DFT results

[r2SCAN+D3(BJ)] KNaPH in P3m1: reciprocal of the direction-averaged inverse hole effective mass = 1.069 m0